DFT results

r²SCAN+rVV10 predicts that Lu-doped wurtzite GaN with Lu on 33.3% of cation sites ((0001) thin film under +2% biaxial strain, one quasirandom Ga32Lu16N48 supercell) (remark: this method missed its lab check) has a basal-plane high-frequency permittivity ε∞,11, 3 ∥ c of 5.91 and an out-of-plane optical dielectric constant (parallel to c) of 6.02.